{"formula": "hexagonal Ag1 K5 Se3", "sg": "P6̄2m, hexagonal", "xc": "MS2", "remark": "doubtful", "orientationally averaged effective hole mass (harmonic average) [m₀]": 4.312}
{"formula": "orthorhombic NaBF₄", "case": "[010], [001] shear strain component = +3.6%", "xc": "LDA", "remark": "doubtful", "orientationally averaged effective hole mass (harmonic average) [m₀]": 4.667}
{"formula": "monoclinic Nb2 O10 Ta1 V1", "sg": "Cm, monoclinic", "xc": "r2SCAN", "remark": "doubtful: the cells may differ in a second way, such as a distortion that only some of them made, so their differences needn't come from the stated change", "orientationally averaged effective hole mass (harmonic average) [m₀]": 2.380}
{"formula": "TmVO4", "sg": "I41/amd", "case": "+2% uniaxial strain along [110], other dimensions held", "xc": "PBE", "remark": "doubtful: the gap is so narrow that the bands may be inverted", "orientationally averaged effective hole mass (harmonic average) [m₀]": 7.168}
{"formula": "NbVO5", "sg": "Cm", "case": "-1.5% biaxial strain in the (001) plane", "xc": "rev-vdW-DF2", "remark": "doubtful", "orientationally averaged effective hole mass (harmonic average) [m₀]": 2.222}
{"formula": "trigonal Al8 As3 P2 Sb3", "sg": "P3m1, trigonal", "case": "+2.4% [0001] uniaxial strain", "xc": "PBE", "remark": "doubtful: the gap is so narrow that the bands may be inverted", "orientationally averaged effective hole mass (harmonic average) [m₀]": 0.254}
{"formula": "Ga4TeSe3", "sg": "P3m1", "case": "+2.4% uniaxial strain along [11-20]", "xc": "vdW-DF-cx", "remark": "doubtful: the gap is so narrow that the bands may be inverted", "orientationally averaged effective hole mass (harmonic average) [m₀]": 0.112}
{"formula": "orthorhombic Ba2 O9 Sr1 Ti3", "sg": "Cmmm, orthorhombic", "case": "pressure: 5 GPa", "xc": "PBE", "remark": "doubtful", "orientationally averaged effective hole mass (harmonic average) [m₀]": 1.112}